Calculated properties

According to DFT-PBEsol, Ru₅Fe₃Ba₂K₂As₄P₄ [Cmm2] has a crystal density of 6.19 g/cm^3, an energy relative to competing phases of 50 meV per atom and a total DOS at the Fermi energy of 0.47 per eV per atom.

According to DFT-r2SCAN, ScCu₃O₃ [P2/c] has a crystal density of 5.56 g/cm^3, an energy relative to competing phases of 83 meV per atom and an E_coh of 5.09 eV/atom.